compound & space group & theory & result \\
\hline
tetragonal BaRhGa & #129 & r²SCAN+rVV10 & Drude plasma frequency 1.00 eV; √⟨v_F²⟩ 2.46 ×10⁵ m/s; interconnect figure of merit ρλ 130 ×10⁻¹⁶ Ω m²; minimum unscreened plasma frequency 0.81 eV; maximum Drude plasma frequency 1.09 eV; ρλ product along the best axis 113 ×10⁻¹⁶ Ω m² \\
tetragonal Ba$_2$MgIn$_3$Al$_4$ & #115 & r2SCAN & Drude plasma frequency 3.31 eV; √⟨v_F²⟩ 6.76 ×10⁵ m/s; interconnect figure of merit ρλ 32.7 ×10⁻¹⁶ Ω m²; minimum unscreened plasma frequency 1.53 eV; maximum Drude plasma frequency 3.91 eV; ρλ product along the best axis 24.1 ×10⁻¹⁶ Ω m² \\
cubic MgIrBi & #216 & r2SCAN & Drude plasma frequency 5.66 eV; √⟨v_F²⟩ 6.40 ×10⁵ m/s; interconnect figure of merit ρλ 10.6 ×10⁻¹⁶ Ω m² \\
trigonal CoAlOsO$_6$ & #163 & r²SCAN+U & Drude plasma frequency 0.53 eV; √⟨v_F²⟩ 1.63 ×10⁵ m/s; interconnect figure of merit ρλ 306 ×10⁻¹⁶ Ω m²; minimum unscreened plasma frequency 0.30 eV; maximum Drude plasma frequency 0.61 eV; ρλ product along the best axis 237 ×10⁻¹⁶ Ω m² \\